{"formula": "AgLaO₈Se₂", "sg": "P1̄, triclinic", "xc": "DFT-r2SCAN", "B/G ratio": 2.98, "longitudinal sound velocity vL [km s⁻¹]": 4.08, "speed of sound (transverse waves) [km s⁻¹]": 1.96, "mean sound speed [km s⁻¹]": 2.21, "Debye temperature (ΘD) [K]": 268, "minimum phonon thermal conductivity [W/(m K)]": 0.74}
{"formula": "C₁₅H₈F₂O", "sg": "Pmn2₁, orthorhombic", "xc": "r2SCAN+rVV10", "average Bader charge of C [e]": 0.13, "average Bader charge of H [e]": 0.09, "average Bader charge of O [e]": -1.25, "average Bader charge of F [e]": -0.69}
{"formula": "LaMgNiAl", "sg": "Cmc21", "xc": "DFT-r2SCAN", "interband imaginary permittivity ε″ at 3 eV": 14, "interband imaginary permittivity ε″ at 5 eV": 6.1}
{"formula": "LaAg3F6", "sg": "P21/c", "xc": "DFT-r2SCAN", "main component Vzz of the EFG tensor at La [×10²¹ V/m²]": -3.16, "lanthanum electric field gradient (EFG) asymmetry parameter": 0.28, "absolute value of eQV_zz/h at the lanthanum nucleus [MHz]": 15.7, "highest-frequency La NQR line [MHz]": 3.34}
{"formula": "CaGaN", "sg": "P4/nmm, tetragonal", "xc": "DFT-r2SCAN", "bulk modulus B [GPa]": 84}
{"formula": "PtRh₈Y₃", "sg": "R3̄m, rhombohedral", "xc": "DFT-r2SCAN", "calculated bandgap energy [eV]": 0.00}
{"formula": "CuAlSnS4", "sg": "Imma", "xc": "r2SCAN shifted to the HSE06 gap", "calculated optical absorption onset relative to Eg [eV]": 0.10, "photon energy at which the direct absorption coefficient reaches 10 μm⁻¹ [eV]": 2.37, "direct optical absorption coefficient α at λ = 589 nm [per μm]": 4.1, "limiting efficiency of a 0.5-micrometre-thick solar cell based on the direct absorption spectrum [%]": 28.1}
{"formula": "Al₃Ni₄Zr", "sg": "R3̄m, rhombohedral", "xc": "DFT-r2SCAN", "Zr 4d orbital occupancy per atom": 3.1, "centroid of the occupied Zr 4d PDOS (EF = 0) [eV]": -2.36, "Ni 3d orbital occupancy per atom": 8.9, "centroid of the occupied Ni 3d PDOS (EF = 0) [eV]": -2.32, "Al 3p orbital occupancy per atom": 2.4, "centroid of the occupied Al 3p PDOS (EF = 0) [eV]": -3.99}